DFT results

Within harmonic transition-state theory on optB88-vdW//rev-vdW-DF2, the reaction SiF* → F* + Si* on Si-terminated tetragonal WSi2(112) precovered with 4.8 Cl per nm² (1.24 nm² cell) (remark: the same calculation in rev-vdW-DF2 missed its lab check on clean surfaces' barriers) is found to have a base-10 logarithm of the forward reaction rate constant in s⁻¹ at 200 °C of -2.1, a base-10 logarithm of the forward reaction rate constant in s⁻¹ at 300 °C of 0.5 and a base-10 logarithm of the forward reaction rate constant in s⁻¹ at 400 °C of 2.3.
Within HSE06 ΔSCF on r2SCAN geometries, an O atom (neighbours Ga at 1.81 Å (which has 4 O), Zn at 1.95 Å (4 O), Zn at 1.95 Å (4 O); 3.18 Å from the defect) at an O vacancy holding one H (charge +1; as H on metal; the missing O was bonded to 1 Ga and 3 Zn; nearest metals Zn at 1.7 Å, Zn at 2.1 Å, Zn at 2.2 Å, Ga at 3.0 Å and Zn at 3.4 Å) in amorphous Ga-Zn-O with Ga:Zn = 1:5 (remark: not checked against measurements; a learned potential made the glass; without the cell's charged background, about 0.2 eV higher per unit of positive charge) is found to have an E_B(O 1s) − ⟨E_B(O 1s, defect-free film)⟩ of -0.39 eV.
Within r2SCAN+rVV10, a C atom (in C2H6Al; bonded to 3 H and Al; C-Al 1.97 Å) of the adsorbed product of the step O-H* + AlMe3 → O-AlMe2* + CH4 on hydroxylated anatase TiO2(001) at a terminal OH coverage of 4.7 nm⁻² (surface coverage 0.78 nm⁻²) (remark: the real surface's full reconstruction is left out; the product may have lower forms) is found to have a d_min(C–H) of 1.09 Å, a distance from C to its farthest bonded H neighbor of 1.10 Å and a height z (z = 0 at the top heavy atom of the adsorbate-free surface) of 2.2 Å.
the reaction Al(CH3)* + H* → Al* + CH4* on Al/Cu-terminated θ-CuAl2(101) was studied in harmonic transition-state theory on rev-vdW-DF2 (remark: this method missed its lab check on barriers), where its common logarithm of the rate constant of the forward reaction in s⁻¹ per site, at 200 °C and unit coverages equals -4.3, its common logarithm of the rate constant of the forward reaction in s⁻¹ per site, at 300 °C and unit coverages equals -1.4, its common logarithm of the rate constant of the forward reaction in s⁻¹ per site, at 400 °C and unit coverages equals 0.8 and its log10 of the reverse rate coefficient in s⁻¹ per surface site at 300 °C, for unit coverages of the reacting species equals -2.9.
Within RPBE//rev-vdW-DF2, the OH* → H* + O* elementary step on the (110) facet of ZrAl3 in the D0₂₃ structure (Al termination) is found to have an E_a from the adsorbed reactant of 1.10 eV.
Al on Hf's site next to Ti on Hf's site in HfZrO4 (space group Pc) (an ordered alloy, in its lowest form at each charge) was studied in DFT-r2SCAN (remark: the supercell may bias an open shell's anisotropy; not checked against measurements), where its P_min (q = -2, E_F at VBM), lowest principal value of the elastic dipole tensor P_ij (P > 0 for expansion) equals -6.1 eV, its P_2 (principal elastic dipole components ordered P_1 ≤ P_2 ≤ P_3, positive = expansive), q = -2, E_F = E_VBM equals 0.1 eV and its most positive principal value of the elastic dipole tensor for charge state -2, Fermi level pinned at the VBM (positive for an expansive defect) equals 5.5 eV.
The Ta interstitial in wurtzite GaN (space group P63mc) (net magnetization 0 μB (q = +5), 1 μB (q = +4)) was studied in DFT-r2SCAN (remark: the same atoms are lower as another defect; an unsure charge correction), where its configuration coordinate displacement ΔQ for the +5/+4 transition equals 2.76 amu^½ Å and its max. atomic displacement, +5/+4 equals 0.16 Å.
The Ge vacancy in rutile GeO2 (spin-polarized, total moment 1 μB at charge state -1 and 2 μB at charge state -2, not the lowest-energy structure but a metastable one at charge state -1) was studied in DFT-HSE06 (remark: may be a broken-symmetry spin state), where its (2−/−) level relative to the valence band maximum equals 1.28 eV and its (2−/−) level's depth below the conduction band minimum equals 2.49 eV.
Within rev-vdW-DF2, chd adsorbed on Rh(111) precovered with 3.0 CH2CHCH2 per nm² (1.01 nm² cell, chd: 1,3-cyclohexadiene) (remark: the layer rearranges into a higher form than its reference, and a lower one may exist) is found to have a minimum bond length from adsorbed-species carbon to surface rhodium of 2.10 Å and a longest C–C bond in the adsorbed species of 1.53 Å.
Within DFT-r2SCAN, Ar at a Σ = 13 (510)[001] symmetric tilt GB in body-centred cubic Mo (Mo substitutional site, 1.2 Å off the boundary plane, 1 solute/0.76 nm²) (remark: this method missed its lab check; the solute relaxes over 1 Å off that site) is found to have a solute binding energy relative to a substitutional site in bulk Mo, negative if bound of -2.14 eV.
Within ωB97M-V with measured sublimation enthalpies and rev-vdW-DF2's formation energy of the solid, the reaction 2 Ni(Me-amd)2(g) + 11/2 [AlH(CH3)2]2(g) → Ni2Al3(s) + 2 Al(Me-amd)(CH3)2(g) + 6 Al(CH3)3(g) + 2 CH3NC(CH3)NCH2(g) + 13/2 H2(g) (Me-amd: N,N'-dimethylacetamidinate) (remark: this method missed its lab check) is found to have a ΔH(298 K) of reaction of -2.65 eV.
the reactant complex of the gas-phase oxidative addition Rh(EtCp) + HI → RhH(EtCp)I (2S+1 = 3) was studied in ωB97X-D3(BJ), where its interatomic distance R(I-H) for the bond cleaved during the reaction equals 1.62 Å, its I-H Mayer bond order (bond broken by the reaction) equals 0.94, its d(Rh–I) for the bond formed by the reaction equals 2.59 Å, its Rh-I Mayer bond order (bond formed by the reaction) equals 0.57, its d(Rh–H) for the bond formed by the reaction equals 3.47 Å and its Rh-H Mayer bond order (bond formed by the reaction) equals 0.02.
Al-site Mo in sapphire (Al2O3) (charge +2, spin 1/2, about C1 symmetry, nucleus: O with 3 Al at 1.89 to 2.07 Å and 1 Mo at 2.02 Å, 2.02 Å from the atom with the most spin) was studied in DFT-HSE06, where its integrated p spin density inside the atomic PAW sphere equals 0.020 electrons.
S-site N in 2H-MoS2 (net magnetization 1 μB (q = 0), 0 μB (q = -1)) was studied in DFT-r2SCAN (remark: depends on the cell's size; such barriers missed their lab check, and real ones can be far lower), where its Marcus hole-capture barrier, q = -1 equals 0.19 eV.
an N vacancy near the SiO2/Al0.25Ga0.75N interface, polar faces of Al0.25Ga0.75N (0.7 Å into the Al0.25Ga0.75N from interface 2, the N face, (000-1), of Al0.25Ga0.75N against SiO2, total charge +1, reaction: among the atoms of the N vacancy + H2, a step that breaks Al-H, Ga-H, Ga-H and Si-H and forms Al-H, Ga-H, Ga-H and Si-H) was studied in HISS (remark: one path at one site in one model; a more direct path may be much lower; not checked against measurements), where its forward activation energy equals 3.04 eV and its reverse barrier equals 3.04 eV.
An O atom (bonded to 4 In; 2.72 Å from the defect) at interstitial H (charge +1; as a hydroxyl; nearest metals In at 2.6 Å, In at 2.6 Å, In at 2.9 Å, In at 3.4 Å and In at 3.5 Å) in amorphous In-Zn-O with In:Zn = 2:1 was studied in DFT-r2SCAN (remark: not checked against measurements; a learned potential made the glass; without the cell's charged background, about 0.2 eV higher per unit of positive charge; with the core hole its sign may differ), where its O 1s BE shift (initial state only) vs. mean O BE of the defect-free film equals 0.22 eV and its initial-state O 1s core-level binding energy shift relative to the same atom in the defect-free structure equals -0.01 eV.
InAlP2 (P-4m2) with Sn on 6.25% of the Al sites (6.8×10²⁰ cm⁻³) (ordered alloy, periodic array of neutral dopants, at the undoped r2SCAN lattice, no spin-orbit coupling) was studied in DFT-r2SCAN (remark: not checked against measurements; its carriers are neither clearly free nor bound), where its calculated mean energy of the majority-spin Sn s level in the gap relative to the VBM equals 1.79 eV, its calculated majority-spin Sn s gap-level bottom above the VBM equals 1.65 eV, its calculated top of the majority-spin-channel Sn s defect band in the gap, referenced to the VBM equals 1.88 eV, its filling of the majority-spin Sn s level in the gap equals 95 % and its Sn weight of the majority-spin Sn s gap level equals 29 %.
the gas-phase dissociative electron attachment e⁻ + Fe(dmbd)(CO)3 → Fe(CO)3⁻ + dmbd (dmbd: 2,3-dimethylbutadiene) was studied in PBE0-D3(BJ)//ωB97X-D3(BJ) (remark: not checked against measurements; the double hybrid and the other functionals disagree; a ground state's spin is unsure), where its 0 K thermochemical limit for the reaction equals 0.81 eV.
Within r2SCAN-D4/SMD//B3LYP-D4, the aqueous reaction H3PO4 + GeF2(OH)(OSiH3) → P(O)(OH)2(OGeF2(OH)) + SiH3(OH) (undissociated molecules at 1 mol/L in pure water, no explicit solvent) (remark: checked against only a few measurements) is found to have a Δ_rG(25 °C) of 14.9 kJ/mol.
Within r2SCAN+rVV10 on r2SCAN geometries, cleavage through a sheet of interstitial C in the (001) plane of MoSi2 (space group I4/mmm) (C11b structure, 2.44 C per nm² or 1 per 4 primitive cells of the plane, neutral cell, cut between atomic planes 1.33 Å apart, with Si outermost on both sides) (remark: not checked against measurements) is found to have a change in the work of rigid separation from the pure host value, per carbon atom of -2.93 eV, a rigid-block cohesive strength estimated at the separation of maximum traction in r2SCAN of 31.4 GPa and a relative change in cohesive strength vs. the pure crystal (estimated at the r2SCAN peak-stress separation) of -13.6 %.
the aqueous equilibrium [Fe(H2O)6]³⁺ + C6H18N4 ⇌ [Fe(C6H19N4)(OH)(H2O)2]³⁺ + 3 H2O (ligand, in any protonation state: triethylenetetramine) was studied in r2SCAN-D4/SMD//B3LYP-D4 with no outer waters (remark: the same calculation in ωB97M-V/SMD missed its lab check; the method's mean absolute error on like measurements is 10.1 log units), where its binding constant expressed as log10 K at 25 °C equals 37.4.
A free-standing 0.98 nm diameter [2-1-10] nanowire of Pd2Al3 (space group P-3m1) (20 atoms per repeat, as Al12Pd8) was studied in DFT-r2SCAN, where its mean change in bond length after relaxation, relative to the as-cut structure equals -1.1 % and its largest center-to-center distance between atoms across the nanowire equals 9.3 Å.
Within DFT-r2SCAN, (V_N + F) near the interface of polar-oriented GaN with overlying Si3N4 (6.0 Å deep in GaN, interface 2, N-face (000-1) GaN/Si3N4) (remark: one site in one model; shallow levels aren't counted) is found to have a stable charge state q at E_F = E_V (GaN) of 2 e and a q(E_F = E_CBM), GaN of 0.00 e.
Mg-site Co in MgZnO2 (space group Pmc21) (chemically ordered alloy) was studied in DFT-r2SCAN, where its cobalt Bader net charge at a total defect charge of +2 equals 1.73 e, its cobalt Bader net charge at a total defect charge of +1 equals 1.59 e and its cobalt Bader net charge at a total defect charge of 0 equals 1.27 e.